First-principles data

Q: What does r²SCAN give for the (011) surface plane of intermetallic Y3Pt2Ga9 (space group Immm) (terminated by half a layer of Ga, with Ga and Y beneath)?
A: The surface energy is 1.11 J/m².

Q: What does r2SCAN with HSE06 band edges give for the V_In defect in barium indium oxide Ba8In8O19 (space group Cm) (at (0.75, 0, 0.33) on Wyckoff site 2a, growth optimized to form this defect) (remark: further charges may be stable)?
A: The formation energy with Fermi level at valence band top (charge +1) is 3.64 eV, the formation energy with Fermi level at valence band top (charge 0) is 4.32 eV, the formation energy with Fermi level at valence band top (charge -1) is 5.26 eV, the formation energy with Fermi level at valence band top (charge -2) is 6.94 eV and the formation energy with Fermi level at valence band top (charge -3) is 8.99 eV.

Q: What does r²SCAN give for the Al_Hf–Mg_Hf complex in monoclinic hafnium oxide (space group P2_1/c) (remark: the host may rearrange around Al_Hf–Mg_Hf(0))?
A: The binding energy (positive if they attract) (Al_Hf(0) + Mg_Hf(0) → Al_Hf–Mg_Hf(0)) is 1.07 eV.

Task: estimate the r2SCAN with HSE06 band edges result for Dy on Hf's site in HfOS (space group P213) (remark: further charges may be stable).
Answer: unpaired electrons outside 4f shells (charge 0) 1 and unpaired electrons outside 4f shells (charge -1) 0.00

Task: estimate the HSE result for the F_O–O_i complex in monoclinic gallium oxide (remark: F_O–O_i(0) has rearranged away from the named sites; F_O–O_i(-1) has rearranged away from the named sites).
Answer: metastable transition level above valence band (0/-1) 1.44 eV and metastable transition level below conduction band (0/-1) 2.74 eV

Q: What does r2SCAN with HSE06 band edges give for the Al_Sn defect in AlO6SbSn (space group P-31c) (at the chemical potential limit most favorable to the defect) (remark: further charges may be stable)?
A: The formation energy with Fermi level at valence band top (charge +1) is 3.04 eV, the formation energy with Fermi level at valence band top (charge 0) is 2.39 eV and the formation energy with Fermi level at valence band top (charge -1) is 3.81 eV.

Task: estimate the r²SCAN result for the (101) surface plane of barium thulium copper oxide Ba2TmCu3O6 (space group P4/mmm) (CuO-terminated, with Ba beneath).
Answer: outer atoms move out from slab middle (Cu) 0.15 Å and outer atoms move out from slab middle (O) 0.14 Å

Task: estimate the r²SCAN result for the (100) surface of TiPtSi (space group Pnma) (ending in Ti over Pt).
Answer: outer atoms move out from slab middle (Ti) -0.34 Å